Relaxed structures from a DFT study of interstitial C near the interface of SiO2 on the polar faces of 4H-SiC (model 3)

They can include metastable forms and reference structures, such as a clean host or a free molecule. Learned potentials proposed many of the starting structures, and made any amorphous part.

A periodic cell (C92H8O62Si119, charge +1, net moment 1 μB), relaxed in r2SCAN:
281
Lattice="11.0972 0 0 -0.4268 11.089 0 -0.2774 0.1456 26.3739" pbc="T T T"
C 4.121 4.501 0.591
C 3.265 7.491 0.58
C 0.031 0.057 0.735
C 8.026 0.792 0.66
C 5.024 1.53 0.685
C 1.953 2.188 0.737
C 10.123 3.016 0.717
C 7.133 3.769 0.667
C 1.148 5.225 0.731
C 6.306 6.713 0.747
C 5.503 9.649 0.665
C 9.291 5.971 0.784
C 0.325 8.178 0.779
C 8.502 8.988 0.808
C 2.408 10.415 0.828
Si 3.71 2.757 1.219
Si 9.764 1.268 1.262
Si 6.732 2.032 1.296
Si 0.719 3.502 1.322
Si 8.844 4.247 1.312
Si 5.846 4.986 1.292
Si 2.86 5.743 1.251
Si 8.022 7.209 1.331
Si 5.006 7.946 1.289
Si 4.183 10.889 1.268
Si -0.111 6.461 1.355
Si 2.02 8.663 1.363
Si 10.221 9.451 1.393
Si 7.166 10.189 1.358
Si 1.617 0.549 1.607
C 9.721 1.279 3.19
C 6.719 2.025 3.188
C 3.715 2.764 3.152
C 0.739 3.501 3.217
C 8.847 4.24 3.207
C 5.852 4.983 3.184
C 2.877 5.733 3.165
C -0.105 6.462 3.24
C 8.008 7.22 3.219
C 5.001 7.944 3.187
C 7.157 10.167 3.231
C 4.161 10.892 3.186
C 2.031 8.669 3.251
C 10.168 9.429 3.272
C 1.606 0.547 3.398
Si 6.292 0.302 3.836
Si 8.431 2.512 3.825
Si 5.429 3.259 3.806
Si 2.45 4.003 3.814
Si 10.557 4.739 3.848
Si 7.569 5.478 3.825
Si 4.576 6.218 3.818
Si 6.715 8.435 3.836
Si 3.735 9.172 3.847
Si 3.336 1.051 3.871
Si 0.302 1.796 3.893
Si 1.602 6.946 3.858
Si 9.717 7.699 3.866
Si 0.758 9.889 3.932
Si 8.87 10.656 3.861
C 6.291 0.297 5.733
C 8.427 2.514 5.728
C 5.433 3.258 5.711
C 2.453 4.001 5.723
C 10.563 4.741 5.746
C 7.569 5.478 5.725
C 4.578 6.219 5.72
C 6.713 8.431 5.734
C 3.731 9.176 5.747
C 3.32 1.047 5.762
C 0.31 1.79 5.777
C 1.602 6.952 5.754
C 9.71 7.697 5.761
C 0.751 9.904 5.808
C 8.859 10.65 5.757
Si 6.714 2.024 6.341
Si 8.854 4.245 6.347
Si 5.857 4.986 6.338
Si 1.601 0.555 6.393
Si 9.703 1.287 6.374
Si 3.732 2.775 6.358
Si 0.748 3.515 6.373
Si 2.878 5.722 6.362
Si -0.105 6.466 6.376
Si 7.998 7.202 6.357
Si 5.006 7.939 6.359
Si 2.032 8.672 6.396
Si 10.133 9.417 6.4
Si 7.146 10.152 6.361
Si 4.162 10.896 6.372
C 6.71 2.02 8.23
C 3.723 2.772 8.246
C 8.86 4.249 8.235
C 5.853 4.987 8.23
C 8.002 7.204 8.246
C 1.594 0.556 8.293
C 9.705 1.282 8.256
C 0.75 3.514 8.269
C 2.872 5.724 8.258
C -0.102 6.475 8.271
C 5.001 7.937 8.254
C 2.025 8.677 8.29
C 10.132 9.421 8.296
C 7.144 10.144 8.256
C 4.152 10.894 8.26
Si 7.144 3.754 8.829
Si 10.976 0.059 8.92
Si 7.998 0.785 8.86
Si 4.993 1.538 8.866
Si 2.029 2.284 8.91
Si 10.135 3.004 8.869
Si 4.143 4.489 8.876
Si 1.169 5.239 8.901
Si 9.287 5.981 8.872
Si 6.296 6.714 8.86
Si 3.298 7.439 8.905
Si 0.317 8.197 8.929
Si 8.429 8.917 8.91
Si 5.432 9.661 8.88
Si 2.447 10.404 8.905
C 7.991 0.774 10.742
C 7.145 3.756 10.698
C 6.302 6.717 10.745
C 10.967 0.066 10.84
C 4.981 1.537 10.758
C 2.03 2.288 10.831
C 10.135 2.994 10.757
C 4.133 4.489 10.776
C 1.162 5.241 10.809
C 9.302 5.986 10.764
C 3.289 7.434 10.816
C 8.435 8.907 10.83
C 5.424 9.657 10.775
C 2.442 10.409 10.806
C 0.321 8.211 10.853
Si 6.708 2.026 11.285
Si 8.862 4.249 11.303
Si 5.86 4.988 11.303
Si 1.59 0.556 11.427
Si 9.656 1.296 11.429
Si 0.724 3.517 11.408
Si -0.101 6.482 11.449
Si 8.006 7.162 11.431
Si 5.008 7.923 11.384
Si 7.138 10.142 11.387
Si 4.152 10.899 11.395
Si 3.748 2.781 11.457
Si 2.861 5.706 11.451
Si 2.038 8.693 11.461
Si 10.128 9.435 11.495
C 6.701 2.005 13.101
C 8.885 4.26 13.128
C 5.84 4.994 13.125
C 1.587 0.577 13.326
C 0.695 3.522 13.312
C 5.01 7.891 13.265
C 7.12 10.119 13.268
C 4.162 10.902 13.301
C 9.606 1.308 13.383
C 2.856 5.69 13.411
C -0.075 6.495 13.376
C 8.008 7.118 13.369
C 2.071 8.715 13.391
C 3.774 2.79 13.461
C 10.131 9.458 13.465
Si 6.307 0.344 13.784
Si 0.24 1.789 13.841
Si 6.72 8.36 13.848
Si 3.324 1.042 13.924
Si 8.266 2.666 13.868
Si 5.638 3.312 13.897
Si 10.486 4.778 13.868
Si 7.519 5.276 13.882
Si 4.619 6.149 13.86
Si 2.39 3.951 14.005
Si 1.643 6.999 14.013
Si 9.697 7.685 14.011
Si 3.834 9.166 13.952
Si 0.786 9.953 14.002
Si 8.758 10.661 14.003
C 7.151 3.743 15.117
O 6.427 0.561 15.404
O 0.185 1.847 15.495
O 10.158 4.86 15.503
O 4.81 5.943 15.476
H 9.696 7.663 15.496
O 6.655 8.259 15.476
O 3.276 0.922 15.59
O 1.816 7.209 15.647
O 4.173 9.18 15.602
O 8.441 10.666 15.642
O 2.065 3.737 15.686
O 1.036 10.081 15.683
H 7.155 3.738 16.202
Si 0.964 2.849 16.476
Si 5.503 8.756 16.499
Si 2.006 11.038 16.543
Si 7.091 11.096 16.464
Si 10.432 5.01 17.084
Si 4.671 6.045 17.074
Si 1.864 6.785 17.207
O 6.261 9.954 17.288
O 0.529 5.98 17.448
O 7.921 1.183 17.474
O -0.057 3.549 17.496
O 3.135 5.845 17.497
O 5.138 7.545 17.506
C 1.312 1.235 17.552
O 5.497 4.875 17.793
O 2.805 10.545 17.828
O 9.27 5.598 18.033
O 1.852 7.893 18.387
O 0.646 1.018 18.493
Si 7.615 1.673 18.964
O 7.058 3.189 18.967
Si 5.755 4.116 19.196
O 10.543 7.692 19.433
Si 9.64 6.326 19.474
Si 2.666 10.522 19.467
O 4.502 3.184 19.632
O 6.538 0.702 19.705
Si 0.957 8.225 19.718
O 9.011 1.623 19.78
O 3.917 9.62 19.925
O 1.237 9.835 19.852
O 3.127 0.956 20.028
O 8.218 6.733 20.087
O 6.035 5.225 20.329
O 10.448 5.194 20.325
O 5.914 7.872 20.537
Si 3.888 2.198 20.774
Si 6.8 6.556 20.828
O 1.412 7.604 21.147
Si 4.833 8.941 21.08
Si 6.31 0.619 21.324
Si 9.081 1.709 21.39
O 5.044 1.547 21.698
O 2.928 3.054 21.737
O 9.46 3.207 21.812
Si 10.384 4.525 21.802
O 5.629 10.175 21.779
O 10.136 0.658 21.998
O 7.626 1.278 21.988
O 2.854 5.704 22.088
O 3.838 8.154 22.063
Si 2.506 7.275 22.302
O 0.725 4.187 22.424
O 7.095 6.359 22.407
Si 2.326 4.267 22.62
O 9.657 5.6 22.74
O 8.731 9.638 23.248
Si 8.276 5.991 23.441
Si 9.498 11.057 23.441
O 2.018 7.6 23.846
O -0.13 11.016 24.107
O 2.733 4.185 24.197
O 8.668 7.279 24.314
Si 8.051 8.742 24.416
O 9.026 0.843 24.452
O 7.837 4.875 24.494
O 6.444 8.613 24.509
O 5.312 4.185 24.589
O 7.115 2.423 24.657
O 3.952 9.123 24.679
O 5.963 11.099 24.651
O 4.074 6.422 24.75
Si 3.162 7.744 25.049
Si 3.934 4.838 25.101
Si 7.589 0.992 25.183
Si 6.776 3.882 25.189
Si 5.383 9.675 25.184
Si 0.817 0.394 25.555
O 1.359 1.969 25.691
O 8.529 9.448 25.782
O 1.741 10.55 25.778
H 4.755 1.658 25.959
H 9.877 3.187 25.992
H 0.815 5.365 26.005
H 6.046 6.859 26.026
H 9.05 6.13 26.069
H 0.047 8.335 26.055

A periodic cell (C92H8O62Si119, charge +2), relaxed in r2SCAN:
281
Lattice="11.0972 0 0 -0.4268 11.089 0 -0.2774 0.1456 26.3739" pbc="T T T"
C 4.124 4.498 0.596
C 3.267 7.486 0.576
C 0.034 0.051 0.735
C 8.029 0.786 0.656
C 5.026 1.524 0.684
C 1.956 2.183 0.739
C 10.125 3.01 0.717
C 7.133 3.763 0.663
C 1.15 5.219 0.732
C 6.309 6.707 0.748
C 5.506 9.643 0.661
C 9.293 5.964 0.784
C 0.327 8.17 0.78
C 8.505 8.984 0.809
C 2.411 10.408 0.829
Si 3.713 2.75 1.219
Si 9.768 1.261 1.26
Si 6.734 2.025 1.293
Si 0.722 3.495 1.32
Si 8.846 4.239 1.31
Si 5.849 4.98 1.293
Si 2.86 5.739 1.251
Si 8.025 7.202 1.329
Si 5.008 7.939 1.285
Si 4.185 10.883 1.266
Si -0.11 6.453 1.355
Si 2.022 8.657 1.362
Si 10.225 9.444 1.393
Si 7.169 10.183 1.356
Si 1.621 0.543 1.607
C 9.723 1.271 3.19
C 6.722 2.017 3.188
C 3.718 2.757 3.153
C 0.741 3.493 3.218
C 8.849 4.231 3.208
C 5.855 4.976 3.186
C 2.879 5.725 3.167
C -0.104 6.454 3.243
C 8.011 7.212 3.22
C 5.004 7.936 3.186
C 7.159 10.159 3.231
C 4.164 10.884 3.187
C 2.033 8.661 3.251
C 10.17 9.421 3.274
C 1.608 0.539 3.399
Si 6.295 0.294 3.833
Si 8.433 2.504 3.823
Si 5.432 3.25 3.805
Si 2.452 3.995 3.811
Si 10.559 4.73 3.846
Si 7.572 5.47 3.824
Si 4.578 6.21 3.815
Si 6.718 8.428 3.833
Si 3.737 9.164 3.844
Si 3.338 1.043 3.869
Si 0.304 1.788 3.891
Si 1.604 6.938 3.856
Si 9.719 7.691 3.865
Si 0.76 9.881 3.929
Si 8.873 10.648 3.858
C 6.295 0.288 5.735
C 8.43 2.504 5.731
C 5.436 3.248 5.715
C 2.454 3.99 5.724
C 10.564 4.73 5.749
C 7.572 5.468 5.729
C 4.58 6.208 5.721
C 6.716 8.422 5.735
C 3.734 9.165 5.747
C 3.322 1.037 5.763
C 0.312 1.779 5.778
C 1.603 6.941 5.755
C 9.712 7.687 5.764
C 0.752 9.894 5.809
C 8.861 10.641 5.758
Si 6.718 2.014 6.339
Si 8.856 4.235 6.348
Si 5.859 4.976 6.336
Si 1.602 0.545 6.387
Si 9.705 1.277 6.372
Si 3.734 2.764 6.353
Si 0.749 3.504 6.371
Si 2.879 5.71 6.356
Si -0.104 6.454 6.373
Si 8 7.193 6.356
Si 5.009 7.928 6.352
Si 2.033 8.66 6.388
Si 10.134 9.408 6.396
Si 7.15 10.143 6.359
Si 4.166 10.886 6.365
C 6.715 2.008 8.236
C 3.725 2.76 8.248
C 8.862 4.237 8.245
C 5.855 4.976 8.235
C 1.594 0.544 8.294
C 9.708 1.271 8.261
C 0.751 3.5 8.274
C 2.872 5.708 8.258
C -0.103 6.46 8.276
C 8.003 7.193 8.253
C 5.005 7.924 8.252
C 2.025 8.663 8.286
C 10.133 9.411 8.298
C 7.15 10.134 8.262
C 4.156 10.882 8.259
Si 7.145 3.743 8.83
Si 8.005 0.775 8.864
Si 4.998 1.527 8.857
Si 2.031 2.271 8.906
Si 10.137 2.991 8.873
Si 4.146 4.477 8.87
Si 1.168 5.223 8.899
Si 9.285 5.97 8.875
Si 6.298 6.703 8.86
Si 3.301 7.424 8.887
Si 0.315 8.183 8.918
Si 8.433 8.904 8.91
Si 5.438 9.648 8.869
Si 2.449 10.392 8.889
Si 10.551 11.137 8.92
C 7.144 3.745 10.706
C 8.002 0.765 10.758
C 4.988 1.527 10.756
C 2.032 2.271 10.835
C 10.134 2.98 10.771
C 4.136 4.475 10.776
C 1.159 5.221 10.818
C 9.295 5.975 10.778
C 6.301 6.707 10.76
C 3.292 7.416 10.799
C 0.314 8.193 10.846
C 8.44 8.894 10.842
C 5.433 9.643 10.77
C 2.446 10.39 10.793
C 10.544 11.141 10.852
Si 6.715 2.015 11.288
Si 8.858 4.235 11.307
Si 5.859 4.975 11.309
Si 1.598 0.536 11.42
Si 3.75 2.767 11.447
Si 0.723 3.492 11.415
Si 2.863 5.692 11.434
Si -0.105 6.466 11.444
Si 8.002 7.155 11.447
Si 5.002 7.912 11.366
Si 2.033 8.667 11.414
Si 7.147 10.132 11.383
Si 4.158 10.887 11.356
Si 9.669 1.284 11.451
Si 10.134 9.422 11.501
C 6.708 1.993 13.112
C 8.878 4.248 13.135
C 5.837 4.986 13.137
C 1.611 0.543 13.32
C 0.695 3.488 13.338
C 4.991 7.887 13.285
C 2.059 8.672 13.338
C 7.131 10.111 13.268
C 4.173 10.888 13.265
C 2.86 5.678 13.394
C -0.083 6.477 13.375
C 7.989 7.119 13.418
C 9.632 1.297 13.45
C 3.779 2.78 13.463
C 10.143 9.442 13.494
Si 6.318 0.33 13.77
Si 3.783 9.165 13.811
Si 3.341 1.032 13.908
Si 0.289 1.738 13.892
Si 8.272 2.656 13.889
Si 5.64 3.299 13.905
Si 10.481 4.758 13.86
Si 7.515 5.264 13.898
Si 4.61 6.13 13.868
Si 6.696 8.378 13.854
Si 2.397 3.951 13.975
Si 1.636 6.964 13.995
Si 9.699 7.67 14.032
Si 0.816 9.919 13.997
Si 8.765 10.641 14.031
C 7.146 3.732 15.131
O 6.396 0.507 15.402
O 10.144 4.854 15.494
O 4.797 5.959 15.495
H 9.713 7.64 15.519
O 6.468 8.367 15.479
O 3.397 0.822 15.562
O 0.437 1.689 15.572
O 1.813 7.151 15.639
O 1.262 9.949 15.633
O 2.071 3.814 15.666
O 3.938 9.38 15.731
O 8.409 10.618 15.67
H 7.147 3.729 16.217
Si 2.656 10.487 16.255
Si 0.99 2.901 16.413
Si 7.073 11.099 16.477
Si 5.417 8.83 16.586
Si 10.394 4.968 17.077
Si 4.635 6.046 17.091
Si 1.833 6.732 17.202
O -0.124 3.463 17.416
O 6.19 10.009 17.357
O 7.908 1.2 17.462
O 3.108 5.797 17.516
O 0.537 5.875 17.47
O 4.992 7.595 17.509
O 2.024 2.207 17.796
O 5.497 4.926 17.841
O 2.755 10.653 17.823
O 9.251 5.57 18.03
O 1.821 7.885 18.338
C 1.973 2.604 18.888
Si 7.622 1.684 18.964
O 7.066 3.202 18.956
Si 5.769 4.124 19.225
O 10.533 7.672 19.402
Si 2.639 10.529 19.444
Si 9.628 6.31 19.471
O 6.538 0.717 19.696
O 4.522 3.164 19.659
Si 0.939 8.226 19.69
O 9.023 1.619 19.769
O 1.208 9.844 19.799
O 3.896 9.631 19.896
O 3.115 0.967 20.051
O 8.202 6.727 20.065
O 10.438 5.179 20.316
O 6.045 5.202 20.38
O 5.883 7.849 20.485
Si 3.914 2.198 20.834
Si 6.796 6.562 20.835
Si 4.82 8.928 21.048
O 1.413 7.621 21.115
Si 6.329 0.593 21.318
Si 9.095 1.694 21.387
O 5.055 1.501 21.72
O 5.646 10.144 21.737
O 2.97 3.054 21.795
O 9.458 3.195 21.802
Si 10.379 4.514 21.802
O 10.15 0.644 21.989
O 7.64 1.256 21.976
O 3.827 8.154 22.034
O 2.83 5.706 22.074
Si 2.493 7.28 22.291
O 0.725 4.167 22.404
O 7.105 6.413 22.41
Si 2.32 4.276 22.641
O 9.647 5.593 22.729
O 8.739 9.633 23.246
Si 8.276 6.002 23.446
Si 9.507 11.05 23.442
O 2.019 7.606 23.833
O -0.121 11.014 24.104
O 2.71 4.208 24.216
O 8.689 7.279 24.322
O 9.03 0.843 24.439
Si 8.061 8.739 24.42
O 7.814 4.879 24.478
O 6.454 8.605 24.509
O 7.118 2.42 24.649
O 5.297 4.168 24.588
O 5.972 11.091 24.641
O 4.074 6.42 24.743
O 3.961 9.117 24.667
Si 3.164 7.743 25.044
Si 3.932 4.84 25.111
Si 7.593 0.988 25.178
Si 6.768 3.876 25.185
Si 5.39 9.668 25.181
Si 0.825 0.387 25.556
O 1.365 1.962 25.691
O 8.533 9.451 25.783
O 1.745 10.539 25.777
H 4.756 1.651 25.959
H 9.879 3.18 25.992
H 0.817 5.36 26.007
H 6.05 6.851 26.026
H 9.054 6.122 26.07
H 0.048 8.327 26.056

A periodic cell (C92H8O62Si119, charge +2), relaxed in r2SCAN:
281
Lattice="11.0972 0 0 -0.4268 11.089 0 -0.2774 0.1456 26.3739" pbc="T T T"
C 4.131 4.495 0.588
C 3.273 7.486 0.575
C 0.04 0.051 0.735
C 8.036 0.785 0.657
C 5.033 1.524 0.684
C 1.962 2.183 0.738
C 10.131 3.01 0.718
C 7.143 3.763 0.665
C 1.156 5.218 0.731
C 6.315 6.707 0.746
C 5.512 9.643 0.661
C 9.299 5.964 0.787
C 0.333 8.17 0.78
C 8.511 8.984 0.809
C 2.417 10.408 0.829
Si 3.719 2.749 1.216
Si 2.867 5.737 1.246
Si 9.774 1.261 1.26
Si 6.741 2.025 1.293
Si 0.728 3.495 1.32
Si 8.853 4.239 1.313
Si 5.855 4.979 1.29
Si 8.031 7.202 1.329
Si 5.014 7.939 1.284
Si 4.191 10.882 1.264
Si -0.103 6.453 1.355
Si 2.028 8.656 1.361
Si 10.231 9.444 1.392
Si 7.175 10.183 1.357
Si 1.627 0.543 1.606
C 9.728 1.271 3.19
C 6.727 2.017 3.188
C 3.723 2.757 3.152
C 0.746 3.494 3.218
C 8.854 4.232 3.209
C 5.86 4.975 3.184
C 2.884 5.725 3.164
C -0.098 6.454 3.243
C 8.015 7.212 3.22
C 5.009 7.937 3.186
C 7.164 10.159 3.231
C 4.169 10.884 3.186
C 2.038 8.661 3.251
C 10.175 9.421 3.274
C 1.613 0.539 3.399
Si 6.3 0.294 3.833
Si 8.438 2.504 3.824
Si 5.436 3.251 3.804
Si 2.457 3.995 3.81
Si 10.564 4.73 3.847
Si 7.576 5.47 3.824
Si 4.583 6.21 3.814
Si 6.722 8.428 3.833
Si 3.742 9.164 3.843
Si 3.343 1.043 3.868
Si 0.309 1.788 3.891
Si 1.609 6.938 3.855
Si 9.724 7.691 3.865
Si 0.765 9.881 3.929
Si 8.877 10.648 3.858
C 6.299 0.288 5.734
C 8.433 2.505 5.732
C 5.44 3.249 5.714
C 2.458 3.991 5.723
C 10.568 4.731 5.749
C 7.575 5.469 5.729
C 4.583 6.209 5.72
C 6.719 8.422 5.735
C 3.737 9.166 5.747
C 3.326 1.038 5.763
C 0.316 1.78 5.778
C 1.607 6.942 5.755
C 9.716 7.688 5.764
C 0.757 9.894 5.809
C 8.865 10.642 5.758
Si 6.721 2.015 6.338
Si 8.86 4.236 6.348
Si 5.863 4.977 6.335
Si 1.606 0.547 6.387
Si 9.709 1.278 6.372
Si 3.737 2.766 6.353
Si 0.753 3.505 6.371
Si 2.883 5.71 6.356
Si -0.1 6.455 6.373
Si 8.003 7.193 6.355
Si 5.012 7.929 6.353
Si 2.037 8.661 6.388
Si 10.138 9.409 6.395
Si 7.153 10.143 6.358
Si 4.169 10.887 6.365
C 6.717 2.01 8.235
C 3.727 2.762 8.248
C 8.865 4.239 8.245
C 5.857 4.978 8.236
C 1.597 0.546 8.294
C 9.711 1.273 8.261
C 0.754 3.501 8.275
C 2.875 5.709 8.259
C -0.1 6.462 8.277
C 8.005 7.194 8.253
C 5.007 7.925 8.253
C 2.028 8.664 8.288
C 10.136 9.412 8.298
C 7.152 10.135 8.261
C 4.159 10.884 8.259
Si 7.148 3.745 8.83
Si 10.98 0.049 8.919
Si 8.005 0.776 8.861
Si 5 1.529 8.857
Si 2.033 2.273 8.907
Si 10.14 2.993 8.873
Si 4.148 4.478 8.872
Si 1.171 5.225 8.901
Si 9.288 5.971 8.876
Si 6.301 6.704 8.861
Si 3.303 7.424 8.89
Si 0.317 8.185 8.918
Si 8.435 8.906 8.91
Si 5.439 9.649 8.869
Si 2.451 10.393 8.89
C 7.146 3.748 10.705
C 8 0.766 10.752
C 4.989 1.529 10.757
C 2.033 2.274 10.838
C 10.138 2.983 10.773
C 4.138 4.476 10.779
C 1.161 5.224 10.821
C 9.297 5.978 10.778
C 6.302 6.709 10.761
C 3.292 7.414 10.805
C 0.316 8.196 10.846
C 8.441 8.896 10.841
C 5.433 9.644 10.771
C 2.446 10.392 10.794
C 10.545 11.143 10.85
Si 6.715 2.017 11.286
Si 8.86 4.238 11.306
Si 5.861 4.976 11.309
Si 1.598 0.539 11.421
Si 9.666 1.286 11.443
Si 3.751 2.769 11.45
Si 0.726 3.497 11.421
Si 2.864 5.688 11.443
Si -0.104 6.47 11.445
Si 8.004 7.158 11.447
Si 5.003 7.914 11.367
Si 2.034 8.669 11.415
Si 7.147 10.134 11.381
Si 4.159 10.889 11.357
Si 10.134 9.425 11.5
C 6.707 1.996 13.108
C 8.88 4.252 13.134
C 5.839 4.988 13.137
C 1.607 0.549 13.322
C 4.992 7.889 13.285
C 2.059 8.675 13.339
C 7.129 10.115 13.266
C 4.172 10.891 13.268
C 9.622 1.298 13.427
C 0.697 3.494 13.351
C 2.86 5.668 13.415
C -0.08 6.483 13.375
C 7.989 7.122 13.42
C 3.783 2.778 13.466
C 10.142 9.447 13.492
Si 6.318 0.334 13.77
Si 3.785 9.167 13.809
Si 3.338 1.034 13.91
Si 0.271 1.742 13.875
Si 8.271 2.658 13.882
Si 5.642 3.301 13.905
Si 10.481 4.767 13.863
Si 7.516 5.266 13.899
Si 4.614 6.133 13.87
Si 6.697 8.383 13.854
Si 2.401 3.932 14.007
Si 1.639 6.966 13.999
Si 9.7 7.676 14.032
Si 0.815 9.923 13.997
Si 8.763 10.646 14.024
C 7.149 3.732 15.129
O 6.399 0.518 15.402
O 10.132 4.889 15.492
O 4.819 5.977 15.493
H 9.715 7.651 15.518
O 6.473 8.383 15.479
O 3.385 0.829 15.566
O 0.341 1.693 15.553
O 1.824 7.165 15.639
O 1.26 9.956 15.635
O 2.094 3.71 15.716
O 3.942 9.388 15.737
O 8.414 10.636 15.665
H 7.15 3.729 16.215
Si 2.66 10.487 16.254
Si 0.965 2.84 16.445
Si 7.078 11.115 16.477
Si 5.426 8.843 16.591
Si 10.397 5.018 17.069
Si 4.655 6.059 17.088
Si 1.856 6.743 17.201
O -0.135 3.505 17.409
O 6.199 10.024 17.358
O 7.921 1.213 17.464
O 3.128 5.804 17.503
O 0.552 5.898 17.465
O 5.004 7.609 17.513
O 5.537 4.951 17.826
O 2.734 10.674 17.821
O 9.261 5.619 18.028
C 1.196 1.724 18.073
O 1.849 7.894 18.338
O 0.769 1.21 18.966
Si 7.631 1.705 18.964
O 7.091 3.227 18.954
Si 5.785 4.146 19.213
O 10.56 7.697 19.405
Si 9.649 6.339 19.478
Si 2.697 10.534 19.453
O 4.532 3.199 19.62
O 6.546 0.745 19.7
Si 0.976 8.227 19.698
O 9.036 1.632 19.768
O 3.954 9.606 19.841
O 1.274 9.834 19.833
O 3.196 0.95 20.053
O 8.232 6.75 20.092
O 10.456 5.193 20.307
O 6.062 5.23 20.364
O 5.929 7.881 20.52
Si 3.932 2.221 20.785
Si 6.819 6.574 20.848
Si 4.843 8.953 21.045
O 1.429 7.592 21.115
Si 6.33 0.644 21.324
Si 9.111 1.706 21.388
O 5.091 1.6 21.717
O 2.936 3.071 21.71
O 5.618 10.199 21.743
O 9.499 3.202 21.798
Si 10.4 4.535 21.796
O 10.159 0.644 21.986
O 7.658 1.278 21.979
O 3.833 8.187 22.022
O 2.886 5.716 22.073
Si 2.52 7.284 22.287
O 0.748 4.214 22.406
O 7.11 6.397 22.424
Si 2.349 4.284 22.612
O 9.658 5.608 22.719
O 8.746 9.631 23.245
Si 9.514 11.049 23.439
Si 8.291 5.999 23.452
O 2.034 7.606 23.826
O -0.115 11.014 24.103
O 2.752 4.184 24.183
O 8.695 7.278 24.329
O 9.037 0.842 24.438
Si 8.068 8.739 24.42
O 7.853 4.867 24.485
O 6.46 8.605 24.505
O 5.327 4.188 24.585
O 5.979 11.09 24.642
O 7.125 2.417 24.653
O 4.079 6.419 24.742
O 3.968 9.117 24.668
Si 3.171 7.743 25.043
Si 3.948 4.836 25.099
Si 7.601 0.986 25.179
Si 6.79 3.877 25.187
Si 5.397 9.668 25.18
Si 0.83 0.388 25.554
O 1.37 1.963 25.691
O 8.537 9.453 25.783
O 1.751 10.54 25.777
H 4.764 1.651 25.958
H 9.885 3.181 25.993
H 0.82 5.358 26.006
H 6.055 6.852 26.025
H 9.061 6.12 26.073
H 0.054 8.326 26.056
